Simulation summary

crystal & system & method & result \\
\hline
single gas-phase pair of neutral N and Sb atoms & best candidate found for the electronic ground state & scalar-relativistic r2SCAN & energy of the highest occupied orbital at an internuclear distance of 0.15 Å -3.74 eV; energy of the highest occupied orbital at an internuclear distance of 0.2 Å -5.98 eV; energy of the highest occupied orbital at an internuclear distance of 0.25 Å -5.66 eV; energy of the highest occupied orbital at an internuclear distance of 0.3 Å -5.38 eV; energy of the highest occupied orbital at an internuclear distance of 0.35 Å -4.63 eV; energy of the highest occupied orbital at an internuclear distance of 0.4 Å -2.98 eV \\
single gas-phase pair of neutral Si and Cl atoms & best candidate found for the electronic ground state & scalar-relativistic r2SCAN & energy of the highest occupied orbital at an internuclear distance of 0.4 Å -5.99 eV; energy of the highest occupied orbital at an internuclear distance of 0.45 Å -5.67 eV; energy of the highest occupied orbital at an internuclear distance of 0.5 Å -4.88 eV; energy of the highest occupied orbital at an internuclear distance of 0.6 Å -5.19 eV; energy of the highest occupied orbital at an internuclear distance of 0.7 Å -3.54 eV; energy of the highest occupied orbital at an internuclear distance of 0.8 Å -2.26 eV \\
single gas-phase pair of neutral In and Os atoms & best candidate found for the electronic ground state & scalar-relativistic r2SCAN & energy of the highest occupied orbital at an internuclear distance of 0.9 Å -6.14 eV; energy of the highest occupied orbital at an internuclear distance of 1 Å -5.83 eV; energy of the highest occupied orbital at an internuclear distance of 1.1 Å -5.64 eV; energy of the highest occupied orbital at an internuclear distance of 1.2 Å -5.37 eV; energy of the highest occupied orbital at an internuclear distance of 1.3 Å -5.12 eV; energy of the highest occupied orbital at an internuclear distance of 1.4 Å -4.99 eV \\
single gas-phase pair of neutral Ar and Ge atoms & best candidate found for the electronic ground state & scalar-relativistic r2SCAN & energy of the highest occupied orbital at an internuclear distance of 1.8 Å -3.89 eV; energy of the highest occupied orbital at an internuclear distance of 2 Å -4.03 eV; energy of the highest occupied orbital at an internuclear distance of 2.2 Å -4.17 eV; energy of the highest occupied orbital at an internuclear distance of 2.4 Å -4.29 eV; energy of the highest occupied orbital at an internuclear distance of 2.6 Å -4.40 eV; energy of the highest occupied orbital at an internuclear distance of 2.8 Å -4.48 eV \\